Task: estimate the r²SCAN result for CuMgPt2 (space group P4/mmm).
Answer: mean Bader atomic volume of magnesium 4.9 Å3, mean Bader atomic volume of platinum 20.4 Å3 and mean Bader atomic volume of copper 11.7 Å3

Q: What does r²SCAN give for Mo3Ni3C (space group Fd-3m)?
A: The Mo 4d partial density of states at the Fermi level per eV per Mo atom is 1.14, the Ni 3d partial density of states at the Fermi level per eV per Ni atom is 1.16 and the C 2p partial density of states at the Fermi level per eV per C atom is 0.24.

Task: estimate the r2SCAN+rVV10 result for Se5Sn6Te (space group C2/m).
Answer: C46 26.1 GPa

Q: What does r²SCAN give for Ca5Rh19P12 (space group P-62m)?
A: The Rh 4d orbital occupancy per atom is 8.2, the E_F-referenced center of mass of the occupied Rh 4d partial DOS is -3.40 eV, the P 3p orbital occupancy per atom is 3.6 and the E_F-referenced center of mass of the occupied P 3p partial DOS is -5.39 eV.